DFT results

F adatom on amorphous InGaZnO4 with 6.9 OH/nm², coverage of 0.86 nm⁻²
functional: r2SCAN+rVV10
remark: one small patch, and a learned potential made the glass; the surface is metastable, as it has a lower form
shortest bond from adsorbate F to surface Ga: 1.85 angstrom

F adatom on OH/H-terminated GaN(10-10) (one OH per top Ga, one H per top N), coverage of 1.01 nm⁻²
functional: r2SCAN+rVV10
remark: a bond of the surface opens
shortest bond from adsorbate F to surface Ga: 1.83 angstrom